MACE-MPA-0 (machine-learned potential) run on TiNb3C2P2 [P3m1, No. 156] finished: bulk modulus B0 = 231 GPa
HSE06 run on Rb2Sc2Bi2S [I4/mmm] finished: electronic density of states near the Fermi level (within about 0.2 eV) = 0.129 states/eV per atom
PET-MAD-S 1.6+D3(BJ) (machine-learned potential) run on RbCdInCl6 [P312, No. 149] (remark: without LO-TO splitting) finished: highest optical phonon frequency at Γ = 276 cm⁻¹
MGGAC run on Y2Co2CIn2 [C2/m, No. 12], at 2.5 GPa finished: theoretical bandgap energy = 0.0 eV
PBEsol+D3(BJ) run on carbon dioxide [Pnma, No. 62], at 3 GPa finished: theoretical bandgap energy = 6.6 eV
TASK run on Ru2CoAl2 [I4/mmm, No. 139] finished: net spin moment = 0.7 μB per atom
MACE-MPA-0 (machine-learned potential) run on Sc2CoAl [P4/mmm] finished: C44 = 59.13 GPa, VRH Poisson's ratio = 0.271, longitudinal wave velocity of the polycrystalline aggregate = 6.011 km s⁻¹, isotropic aggregate VS = 3.368 km s⁻¹, Debye temperature derived from elastic moduli = 432.6 K
r2SCAN+D3(BJ) run on C6H2B2Cl2O4 [P-1] (remark: without LO-TO splitting) finished: highest optical phonon frequency at Γ = 3245 cm⁻¹
r2SCAN run on InGa3Al2N6 [R3, No. 146] finished: volume = 12 Å³/atom
HISS run on Ga6AlAsSb6 [Imm2, No. 44] (remark: doubtful) finished: effective mass of electrons = 0.15 m₀
HSE06 run on TaRuCoGa [F-43m, No. 216], +2% biaxial strain in the (111) plane, other dimensions held finished: electronic density of states near the Fermi level (within about 0.2 eV) = 0.247 states/eV per atom, spin polarization near the Fermi level = 99.52 %, maximum site-projected spin moment = 1.551 μB
r2SCAN run on Ta2SC [P6_3/mmc, No. 194] finished: formation enthalpy = -0.8 eV/atom
r2SCAN run on InGa3Sb2As2 [P3m1, No. 156], +3.6% uniaxial strain along [1-100] finished: strain energy per atom = 8.378 meV atom⁻¹, uniaxial stress (tension positive) = 2.737 GPa
r2SCAN run on PdNi3S4 [P-43m, No. 215] finished: formation enthalpy = -0.2 eV/atom
mBEEF run on BaB2HfO6 [R-3] finished: formation enthalpy = -3.3 eV/atom
r2SCAN run on Ba2SrCl6 [P-62m, No. 189], on the lattice of Ba2SrBr6 finished: mean nearest-neighbour distance = 3.287 Å, average distance from the Cl site to its first coordination shell = 3.619 Å
LDA run on face-centered cubic argon, at 8 GPa finished: volume = 21 Å³/atom
rev-vdW-DF2 run on Sn2ZnO2Cl2 [C2/m] finished: effective mass of electrons = 0.44 m₀
rVV10 run on Sc2SeTe2 [R-3m, No. 166], +0.8% biaxial strain in the (0001) plane finished: volume = 28 Å³/atom
PBEsol run on Cs3OsO4 [I4/mmm, No. 139] finished: formation enthalpy = -1.4 eV/atom
PBEsol run on mercuric selenide [I-43m, No. 217] finished: reflectivity at 589 nm = 31.91 %, 589 nm refractive index = 3.273, 193 nm refractive index = 1.508, Im(ñ) at 193 nm = 1.942; vs experiment: HgSe (F-43m): refractive index = 3.46 (at 589 nm)
GW (G0W0@HSE06) run on Ba2BiSbO6 [R-3], -0.5% biaxial strain in the (0001) plane finished: theoretical bandgap energy = 3.4 eV
PET-OMat-S+D3(BJ) (machine-learned potential) run on Ti2Fe2Rh2GaAl [P-4m2] finished: modulus of rigidity (Hill average) = 117.4 GPa, isotropic Young's modulus in the Voigt–Reuss–Hill (VRH) scheme = 296.0 GPa, C11 = 362.9 GPa, C12 = 127.2 GPa, C13 = 128.8 GPa, C33 = 361.5 GPa
mBJ run on zincblende beryllium telluride finished: harmonic mean of the directional hole effective masses = 0.326 m₀
HSE06 run on TaIr3Al2 [P4/mmm] (remark: doubtful: it includes the strain energy of another functional's geometry) finished: formation enthalpy = -1.1 eV/atom
LDA run on Te3As4 [R-3m] (remark: doubtful) finished: electronic density of states near the Fermi level (within about 0.4 eV) = 0.195 states/eV per atom
r2SCAN run on Mn3Pt4Ni4 [Immm, No. 71], -2.25% biaxial strain in the (001) plane (remark: not the ground state) finished: electronic density of states near the Fermi level (within about 0.4 eV) = 0.811 states/eV per atom, spin polarization near the Fermi level = -14.80 %, maximum site-projected spin moment = 3.737 μB
r2SCAN run on GeSeS [P2/m, No. 10] finished: volume = 24 Å³/atom
r2SCAN run on Mg2AlSi2 [Immm, No. 71] finished: calculated density = 2.438 g/cm^3, mean nearest-neighbour distance = 2.575 Å, unit cell dimension a = 3.958 Å, b-axis length = 5.546 Å, cell parameter along the c axis = 8.178 Å, ⟨d⟩ from the Mg site to its 15 NNs = 3.149 Å
r2SCAN run on Mo3Ga2 [P4/mbm, No. 127], on the lattice of Mo3Al2 finished: electronic density of states near the Fermi level (within about 0.2 eV) = 0.681 states/eV per atom
rMGGAC run on FePd2Cu [I4/mmm, No. 139], spins parallel finished: net spin moment = 1.0 μB per atom
PBEsol run on PtAuS2 [P2/m] finished: volume = 19 Å³/atom